First-principles data

crystal & space group & system & functional & mean outward NN displacement Δr around the defect [Å] & greatest distance moved by any host atom [Å] \\
\hline
PdY2Ge2 & No. 127 & neutral palladium-on-yttrium antisite, 30-atom cell & DFT-r2SCAN & -0.025 & 0.126 \\
PbBa2B6O12 & No. 148 & neutral oxygen vacancy defect (next to 1 B), 42-atom cell & DFT-HSE06 & -0.052 & 0.316 \\